First-principles data

Task: estimate the rev-vdW-DF2 result for the reaction Mo(acac)* + H* → Mo* + Hacac* on Mo(110) (Hacac: acetylacetone (enol), acac: acetylacetonate) (remark: this method puts whole depositions too far uphill).
Answer: ΔE_rxn (species adsorbed separately) 1.07 eV

Q: What does RPBE//r2SCAN+rVV10 give for the reaction BH2* → BH* + H* (decomposition of an adsorbed fragment; the group's H moves to a surface Si atom that is three or more bonds from its site, and its B atom bonds to a surface Si atom that is two bonds from its site) at the two atoms of one dimer (Si-BH2 and Si-H) on otherwise clean Si (001)-2×1 surface with +1.5% in-plane lattice strain (periodic surface cell, 2.44 nm²) (remark: not checked against measurements; a bare dimer is flat rather than buckled in some state; on this stretched face a flat dimer may be lower; other bonds change too; the surface rearranged as it relaxed)?
A: The E_rxn is -0.43 eV.